Calculated properties

When Nb2VRu3 (Pmma) is calculated with r²SCAN, the resistivity–mean free path product along the worst axis is 48.7 ×10⁻¹⁶ Ω m². We ran r²SCAN on the Y-Sc-Pt-Cu compound YScPtCu (Amm2) and found that its resistivity–mean free path product along the worst axis is 22.7 ×10⁻¹⁶ Ω m². When nickel ruthenium telluride (NiRuTe₄) (P2₁/c) is calculated with r²SCAN, the resistivity–mean free path product along the worst axis is 329 ×10⁻¹⁶ Ω m². We ran r²SCAN on Dy11Ni4In9 (Cmmm) and found that its resistivity–mean free path product along the worst axis is 57.5 ×10⁻¹⁶ Ω m². When the Zr-Ag compound Zr₄Ag₃ (I4/mmm) is calculated with r²SCAN, the resistivity–mean free path product along the worst axis is 31.6 ×10⁻¹⁶ Ω m². We ran r²SCAN on tungsten manganese aluminum boride (W₂Mn₅AlB₂) (P4/mbm) and found that its resistivity–mean free path product along the worst axis is 27.7 ×10⁻¹⁶ Ω m² and its spin polarisation of the current is -2 %. When SrFe2B6 (Immm) is calculated with r²SCAN, the resistivity–mean free path product along the worst axis is 41.6 ×10⁻¹⁶ Ω m². We ran r²SCAN+rVV10 on the Au-In-Sn-Bi compound Au₂InSnBi (C2/m) and found that its resistivity–mean free path product along the worst axis is 20.8 ×10⁻¹⁶ Ω m². We ran r²SCAN on the Ni-Pt compound Ni₂Pt (C2/m) and found that its resistivity–mean free path product along the worst axis is 10.5 ×10⁻¹⁶ Ω m² and its spin polarisation of the current is 33 %. We ran r²SCAN on silver thorium fluoride (Ag₆ThF₁₂) (R-3) and found that its resistivity–mean free path product along the worst axis is 207 ×10⁻¹⁶ Ω m² and its spin polarisation of the current is -100 %. We ran r²SCAN on the Pd-Au-Zn compound Pd₃Au₄Zn₂ (Immm) and found that its resistivity–mean free path product along the worst axis is 13.3 ×10⁻¹⁶ Ω m². We ran r²SCAN on Sr3PtSn2 (Pnma) and found that its resistivity–mean free path product along the worst axis is 108 ×10⁻¹⁶ Ω m². We ran r²SCAN+U on MgMnTaO6 (P42nm) and found that its resistivity–mean free path product along the worst axis is 545 ×10⁻¹⁶ Ω m² and its spin polarisation of the current is 100 %. When hafnium nickel silicide (HfNiSi₃) (Cmmm) is calculated with r²SCAN, the resistivity–mean free path product along the worst axis is 51.2 ×10⁻¹⁶ Ω m². We ran r²SCAN on the Ca-Mg-Pd compound Ca₆MgPd₂ (Immm) and found that its resistivity–mean free path product along the worst axis is 29.9 ×10⁻¹⁶ Ω m². When the Zr-Co-Pt compound ZrCoPt₂ (P4/mmm) is calculated with r²SCAN, the resistivity–mean free path product along the worst axis is 60.0 ×10⁻¹⁶ Ω m². We ran r²SCAN on Pt6Si5 (P21/m) and found that its resistivity–mean free path product along the worst axis is 116 ×10⁻¹⁶ Ω m². When yttrium silicide (YSi₃) (I4/mmm) is calculated with r²SCAN, the resistivity–mean free path product along the worst axis is 22.5 ×10⁻¹⁶ Ω m². When the Hf-Ga compound Hf₂Ga₃ (P4/m) is calculated with r²SCAN, the resistivity–mean free path product along the worst axis is 19.0 ×10⁻¹⁶ Ω m². We ran r²SCAN on the La-Rh-Au compound La₅Rh₂Au₅ (C2/m) and found that its resistivity–mean free path product along the worst axis is 33.2 ×10⁻¹⁶ Ω m². We ran r²SCAN+rVV10 on La6Rh2IrTe3 (C2/m) and found that its resistivity–mean free path product along the worst axis is 23.3 ×10⁻¹⁶ Ω m². When Ru3CuAl4 (Pmmm) is calculated with r²SCAN, the resistivity–mean free path product along the worst axis is 20.7 ×10⁻¹⁶ Ω m². We ran r²SCAN on Ba5ZnIn2 (Pbam) and found that its resistivity–mean free path product along the worst axis is 60.4 ×10⁻¹⁶ Ω m². When the Ti-V-Zn compound Ti₂VZn₂ (C2/m) is calculated with r²SCAN, the resistivity–mean free path product along the worst axis is 28.9 ×10⁻¹⁶ Ω m². When the Sc-Au-Zn compound ScAu₈Zn₂ (C2/m) is calculated with r²SCAN, the resistivity–mean free path product along the worst axis is 22.0 ×10⁻¹⁶ Ω m². When barium gold silicide (Ba₂AuSi) (Cmcm) is calculated with r²SCAN, the resistivity–mean free path product along the worst axis is 323 ×10⁻¹⁶ Ω m². We ran r²SCAN+rVV10 on lanthanum yttrium scandium antimonide (La₂YScSb₄) (P2/m) and found that its resistivity–mean free path product along the worst axis is 110 ×10⁻¹⁶ Ω m². We ran r²SCAN on copper hafnium nitride (CuHf₄N₃) (R-3m) and found that its resistivity–mean free path product along the worst axis is 27.4 ×10⁻¹⁶ Ω m². When the Cr-Co-Ni compound CrCo₂Ni (P4/mmm) is calculated with r²SCAN, the resistivity–mean free path product along the worst axis is 10.0 ×10⁻¹⁶ Ω m² and the spin polarisation of the current is 55 %. When CaCoRuSi2 (I-4m2) is calculated with r²SCAN, the resistivity–mean free path product along the worst axis is 16.3 ×10⁻¹⁶ Ω m². We ran r²SCAN on SrAg₂BSe₄ (I222) and found that its resistivity–mean free path product along the worst axis is 42.0 ×10⁻¹⁶ Ω m². When the Ba-Rh-Pd-Ag compound Ba₆RhPd₂Ag (R3) is calculated with r²SCAN, the resistivity–mean free path product along the worst axis is 65.0 ×10⁻¹⁶ Ω m² and the spin polarisation of the current is -9 %.